First-principles data

AuScO2 (space group R-3m) was studied in DFT-HSE06, where its heat of formation equals -2.33 eV/atom.

Within RPA@r2SCAN, Ti3Os (space group Immm) is found to have a heat of formation of -0.36 eV/atom.

tetragonal Br4Cs2I2MnSr (space group No. 139) was studied in DFT-PBEsol, where its heat of formation equals -1.61 eV/atom.

Within DFT-HSE06, rhombohedral BIn3PSb3 (space group No. 160) is found to have a heat of formation of 0.10 eV/atom.

Within PET-OMat-S (machine-learned potential), orthorhombic C2NbW (space group No. 38) is found to have a heat of formation of -0.19 eV/atom.

CoV2S6 (space group C2/m) was studied in r2SCAN+D3(BJ), where its heat of formation equals -0.85 eV/atom.

Within SevenNet-0 (machine-learned potential), tetragonal AsNbO4 (space group No. 88) is found to have a heat of formation of -1.72 eV/atom.

orthorhombic Ag2GaSnSr (space group No. 44) was studied in DFT (LDA) (remark: doubtful: it includes the strain energy of another functional's geometry), where its heat of formation equals -0.37 eV/atom.

Within DFT-HSE06, In6BiPt3 (space group Cm) is found to have a heat of formation of -0.40 eV/atom.

monoclinic CaFO (space group No. 12) was studied in DFT-r2SCAN, where its heat of formation equals -3.20 eV/atom.

Within DFT-PBEsol, tetragonal Ag2CuS4Sn (space group No. 82) is found to have a heat of formation of -0.25 eV/atom.

NiAu3 (space group P63/mmc) was studied in revTPSS, where its heat of formation equals 0.10 eV/atom.

trigonal LaLuO6Y2 (space group No. 156) was studied in DFT-HSE06, where its heat of formation equals -3.58 eV/atom.

monoclinic FrH3KRb (space group No. 12) was studied in r2SCAN+rVV10, where its heat of formation equals -0.26 eV/atom.

IrZnGa (space group P-62m) was studied in LAK (remark: doubtful: it includes the strain energy of another functional's geometry), where its heat of formation equals -0.35 eV/atom.

monoclinic MgO5Zn4 (space group No. 12) was studied in r2SCAN+D3(BJ) (remark: doubtful: it includes the strain energy of another functional's geometry), where its heat of formation equals -1.86 eV/atom.

tetragonal Au3Hg2 (space group No. 139) was studied in r2SCAN+SOC (remark: doubtful: it includes the strain energy of another functional's geometry), where its heat of formation equals 0.07 eV/atom.

BaMgTe2 (space group R-3m) was studied in BLYP (remark: doubtful: it includes the strain energy of another functional's geometry), where its heat of formation equals -1.32 eV/atom.

Within rVV10, rhombohedral BiSbSe5Sn2 (space group No. 160) is found to have a heat of formation of -0.36 eV/atom.

Within DFT-PBEsol, monoclinic AgO6Sb3 (space group No. 10) is found to have a heat of formation of -0.97 eV/atom.

Within SCAN, Sc3YAlN5 (space group I4mm) is found to have a heat of formation of -1.90 eV/atom.

Within PET-OMat-S (machine-learned potential), orthorhombic AlLaSe2 (space group No. 31) is found to have a heat of formation of -1.34 eV/atom.

Within LAK, orthorhombic AsMgPSi (space group No. 24) (remark: doubtful: it includes the strain energy of another functional's geometry) is found to have a heat of formation of -0.44 eV/atom.

rhombohedral Hg2MgTe4Zn (space group No. 160) was studied in MACE-MPA-0 (machine-learned potential), where its heat of formation equals -0.43 eV/atom.